crystal & symmetry & case & functional & remark & result \\
\hline
monoclinic hafnia & No. 14 & complex of O-site C and O-site F, in its lowest form at each charge & DFT-r2SCAN & not checked against measurements & lowest of the three principal elastic dipole components, charge -1, Fermi level pinned to the VBM (positive = lattice dilation) 5.7 eV; P2 (principal elastic dipole components ordered P1 ≤ P2 ≤ P3, positive = expansive), q = -1, EF = E_VBM 7.5 eV; largest principal elastic dipole component, q = -1, Fermi level referenced to and set at the VBM (positive sign for lattice dilation) 13.4 eV \\
3C-silicon carbide & No. 216 & Si-site Co, in its lowest form at each charge & DD-r2SCAN & not checked against measurements & algebraically smallest eigenvalue of Pij, the elastic dipole tensor, in the 0 charge state (positive if the crystal expands) -0.7 eV; intermediate eigenvalue of the elastic dipole tensor in charge state 0 (positive for lattice expansion) -0.7 eV; largest eigenvalue of the defect force-dipole tensor at charge 0 (positive when the defect expands the lattice) 7.5 eV \\